DFT results

With hybrid DFT (HSE06), we obtain for polar orthorhombic (Pca21) HfO2 with Nb on 6.25% of the cation sites and N on 3.12% of the anion sites (stress-free, one quasi-random Hf30Nb2O62N2 cell, single domain, axis 1 the long one and 3 along the polarization as counted from fluorite) (remark: not checked against measurements) an elastic constant C44 of 98 GPa, an elastic constant C55 of 88 GPa and an elastic constant C66 of 131 GPa.
With DFT (r2SCAN), we obtain for polar orthorhombic (Pca21) Hf0.5Zr0.5O2 with Sr on 3.12% of the cation sites and compensating vacancies on 1.56% of the O sites (coherently strained (111) film, -1% biaxial, disorder represented by one Zr16Hf15SrO63 quasirandom cell, single ferroelectric domain, 1-axis long, 3-axis parallel to the fluorite-referenced polarization) (remark: not checked against measurements) an elastic constant C44 of 89 GPa, an elastic constant C55 of 86 GPa and an elastic constant C66 of 120 GPa.
Calculations on Pca2₁ HfO2 with Gd on 6.25% and Nb on 6.25% of the cation sites (fully relaxed, one Hf28Gd2Nb2O64 special quasirandom structure (SQS), single-domain, x_1 along the long axis and x_3 along P, with P referenced to fluorite) with DFT (r2SCAN) (remark: not checked against measurements) yield an elastic constant C44 of 91 GPa, an elastic constant C55 of 86 GPa and an elastic constant C66 of 128 GPa.
Calculations on polar orthorhombic (Pca21) ZrO2 with Sn on 25% of the cation sites (fully relaxed, one Zr24Sn8O64 special quasirandom structure (SQS), single-domain, x_1 along the long axis and x_3 along P, with P referenced to fluorite) with DFT (r2SCAN) (remark: not checked against measurements) yield an elastic constant C44 of 82 GPa, an elastic constant C55 of 28 GPa and an elastic constant C66 of 91 GPa.
With DFT (r2SCAN), we obtain for polar orthorhombic (Pca21) HfO2 (single-domain (001) epitaxial film at -2% in-plane biaxial strain, 1 ∥ long axis, 3 ∥ polarization defined relative to the fluorite phase) (remark: not checked against measurements) an elastic constant C44 of 102 GPa, an elastic constant C55 of 108 GPa and an elastic constant C66 of 158 GPa.
With DFT (LDA), we obtain for polar orthorhombic (Pca21) Hf0.5Zr0.5O2 with Ti on 6.25% of the cation sites (coherently strained (111) film, -3% biaxial, disorder represented by one Hf15Zr15Ti2O64 quasirandom cell, single ferroelectric domain, 1-axis long, 3-axis parallel to the fluorite-referenced polarization) (remark: not checked against measurements) an elastic constant C44 of 92 GPa, an elastic constant C55 of 107 GPa and an elastic constant C66 of 147 GPa.
With DFT (r2SCAN), we obtain for polar orthorhombic (Pca21) ZrO2 with Be on 9.38% of the cation sites and compensating vacancies on 4.69% of the O sites (stress-free, one quasi-random Zr29Be3O61 cell, single domain, axis 1 the long one and 3 along the polarization as counted from fluorite) (remark: not checked against measurements; a more distorted form of the stress-free polar phase is lower) an elastic constant C44 of 64 GPa, an elastic constant C55 of 64 GPa and an elastic constant C66 of 81 GPa.
With DFT (r2SCAN), we obtain for polar orthorhombic (Pca21) HfO2 with Sm on 6.25% of the cation sites and compensating vacancies on 1.56% of the O sites (fully relaxed, one Hf30Sm2O63 special quasirandom structure (SQS), single-domain, x_1 along the long axis and x_3 along P, with P referenced to fluorite) (remark: not checked against measurements) an elastic constant C44 of 90 GPa, an elastic constant C55 of 79 GPa and an elastic constant C66 of 118 GPa.
Calculations on polar orthorhombic (Pca21) ZrO2 with Al on 6.25% of the cation sites and compensating vacancies on 1.56% of the O sites (coherently strained (111) film, +2% biaxial, disorder represented by one Zr30Al2O63 quasirandom cell, single ferroelectric domain, 1-axis long, 3-axis parallel to the fluorite-referenced polarization) with DFT (LDA) (remark: not checked against measurements) yield an elastic constant C44 of 65 GPa, an elastic constant C55 of 29 GPa and an elastic constant C66 of 82 GPa.
Calculations on polar orthorhombic (Pca21) Hf0.5Zr0.5O2 with Mg on 3.12% of the cation sites and compensating vacancies on 1.56% of the O sites ((001) film at +2% biaxial strain, one quasi-random Zr16Hf15MgO63 cell, single domain, axis 1 the long one and 3 along the polarization as counted from fluorite) with DFT (r2SCAN) (remark: not checked against measurements) yield an elastic constant C44 of 78 GPa, an elastic constant C55 of 56 GPa and an elastic constant C66 of 93 GPa.
With DFT (PBEsol), we obtain for Pca2_1 HfO2:(La,Y) with 6.25% La and 6.25% Y on the cation sublattice and 3.12% charge-compensating V_O on the O sublattice (fully relaxed, one Hf28La2Y2O62 special quasirandom structure (SQS), single-domain, x_1 along the long axis and x_3 along P, with P referenced to fluorite) (remark: not checked against measurements) an elastic constant C44 of 61 GPa, an elastic constant C55 of 64 GPa and an elastic constant C66 of 84 GPa.
Calculations on Pca2₁ ZrO2 with Sr on 3.12% and Ta on 6.25% of the cation sites (fully relaxed, one Zr29Ta2SrO64 special quasirandom structure (SQS), single-domain, x_1 along the long axis and x_3 along P, with P referenced to fluorite) with DFT (r2SCAN) (remark: not checked against measurements) yield an elastic constant C44 of 83 GPa, an elastic constant C55 of 80 GPa and an elastic constant C66 of 117 GPa.
Calculations on polar orthorhombic (Pca21) HfO2 with Sr on 3.12% of the cation sites and compensating vacancies on 1.56% of the O sites ((111) film at -1% biaxial strain, one quasi-random Hf31SrO63 cell, single domain, axis 1 the long one and 3 along the polarization as counted from fluorite) with r2SCAN+rVV10 (remark: not checked against measurements) yield an elastic constant C44 of 97 GPa, an elastic constant C55 of 96 GPa and an elastic constant C66 of 132 GPa.
With hybrid DFT (HSE06), we obtain for the ferroelectric orthorhombic phase of ZrO2 with 12.5% Ge on cation sites, the dopants filling neighbouring cation layers perpendicular to [100] one after another (no applied stress, Zr28Ge4O64 model cell, single-domain crystal, axis convention: 1 the longest axis, 3 parallel to P on the fluorite-referenced branch) (remark: not checked against measurements) an elastic constant C44 of 88 GPa, an elastic constant C55 of 65 GPa and an elastic constant C66 of 106 GPa.
With DFT (PBEsol), we obtain for polar orthorhombic (Pca21) ZrO2 with Ca on 3.12% of the cation sites and compensating vacancies on 1.56% of the O sites ((001) film at -3% biaxial strain, one quasi-random Zr31CaO63 cell, single domain, axis 1 the long one and 3 along the polarization as counted from fluorite) (remark: not checked against measurements) an elastic constant C44 of 81 GPa, an elastic constant C55 of 89 GPa and an elastic constant C66 of 131 GPa.
With hybrid DFT (HSE06), we obtain for polar orthorhombic (Pca21) HfO2 with Nb on 12.5% of the cation sites and N on 6.25% of the anion sites (stress-free, one quasi-random Hf28Nb4O60N4 cell, single domain, axis 1 the long one and 3 along the polarization as counted from fluorite) (remark: not checked against measurements) an elastic constant C44 of 96 GPa, an elastic constant C55 of 88 GPa and an elastic constant C66 of 132 GPa.